First-principles data

Calculations on a surface O atom (bonded to N of the adsorbate; 2.7 Å above the adsorbate-free surface's top heavy atom) beside reacted NF3 (split into NO (with O from the slab, on La and O) and 3 × F (on La)) on pristine (0001) facet of hexagonal-phase La$_2$O$_3$ (coverage 0.83 × 10¹⁴ cm⁻²) with r²SCAN ΔSCF on r²SCAN+rVV10 geometries (remark: its lab check passed, but had no case like this; the substrate's O line converged slowly; other products may be lower) yield an O 1s CLS in the initial-state approximation, relative to the substrate peak of 3.50 eV.
Calculations on an O atom (bonded to N) of intact adsorbed N2O on bare TiO$_2$ anatase (101) surface (coverage 0.86 × 10¹⁴ cm⁻²) with r²SCAN ΔSCF on r²SCAN+rVV10 geometries (remark: not checked against measurements) yield an O 1s binding-energy shift excluding final-state relaxation, relative to O bound to N in gaseous N$_2$O of 0.80 eV.
Calculations on an O atom (in C3H9O4Si; bonded to 2 O) of the adsorbed product of the step O-SiHMe(OEt)* + O3 → O-SiMe(OEt)(OOOH)* (earlier: SiHMe(OEt)2 binds at O-H and loses OEt as EtOH) on α-cristobalite SiO2(101) with 4.9 single silanols per nm² (coverage 0.61 per nm²) with r²SCAN ΔSCF on r²SCAN+rVV10 geometries (remark: not checked against measurements; the product may have lower forms) yield an initial-state part of the O 1s shift (relative to O bonded to 2 O in gaseous O3) of -4.18 eV.
With r²SCAN ΔSCF on r²SCAN+rVV10 geometries, we obtain for an O atom (bonded to N) of intact adsorbed Co(CO)3(NO) on pristine rhodium (111) substrate (coverage 1.01 × 10¹⁴ cm⁻²) (remark: not checked against measurements; at best metastable, as a reacted form is lower) an O 1s BE shift, initial-state part (adsorbate-free surface WF added, reference: O bonded to N in gas-phase Co(CO)$_3$(NO)) of 0.35 eV.